Simulation summary

| Formula | Symmetry | System | Functional | Remark | Result |
|---|---|---|---|---|---|
| HgNi2O4 | I41/amd | - | r2SCAN+U+rVV10 | - | site magnetic moment (max.) 1.04 μB; volume magnetization μ$_{0M}$ 0.00 T; energetic preference for ferromagnetism over the lowest-lying alternative ordering -4 meV per magnetic atom |
| Ge3 La1 Ni5 | Cmcm, no. 63 | - | PBEsol | - | theoretical E$_g$ 0.00 eV |
| Er7PtS5 | Cmcm | - | r²SCAN | 4f moments left out | magnetic moment 0.00 μ_B/atom |
| In1 Mg2 N4 Sb1 | Pmn2$_1$, no. 31 | - | r2SCAN+rVV10 | - | polar optical phonon (POP) emission time τ$_{em}$ for hot electrons 13.3 fs; hot-electron energy loss rate due to polar optical phonons 5.932 eV/ps; m$_e$* (hot electrons) 0.193 m_0; 1/ε$_∞$ − 1/ε_0 entering the cooling rate 0.0775 |
| Cd1 Co3 N1 | Pm$\bar{3}$m, no. 221 | - | r²SCAN | - | site magnetic moment (max.) 1.25 μB; volume magnetization μ$_{0M}$ 0.78 T; magnitude of the spin polarization at the Fermi level 49 %; energetic preference for ferromagnetism over the lowest-lying alternative ordering 46 meV per magnetic atom |
| Ga2 Mg1 S4 | Imma, no. 74 | - | r²SCAN | - | magnetic moment 0.00 μ_B/atom |
| Fe2Zn5 | C2/m | - | r²SCAN | - | magnetic moment 0.00 μ_B/atom |
| pyrochlore Y$_2$Ti$_2$O$_7$ | - | (110) facet | r²SCAN | - | ionisation energy 6.07 eV |
| Ga1 La1 Zn1 | P6$_3$/mmc, no. 194 | - | r2SCAN+rVV10 | - | density ρ 6.56 g cm⁻³; energy above the convex hull of competing phases 25 meV atom⁻¹; cohesive energy (E$_{coh}$) 3.58 eV atom⁻¹; DOS at the Fermi level 0.39 per eV per atom |
| ordered Ba$_{0.5}$Ca$_{0.5}$O$_2$ | P4/mmm, no. 123 | - | r²SCAN | - | theoretical smallest valence-to-conduction band separation at the same k-point 3.06 eV |
| half-Heusler LiMgBi | - | - | r2SCAN+rVV10 | - | volume per atom 25.6 Å³ per atom |
| Mn1 O6 Sb1 Sr2 | I4/m, no. 87 | - | r²SCAN | - | elastic shear modulus 78 GPa; tensile modulus 199 GPa |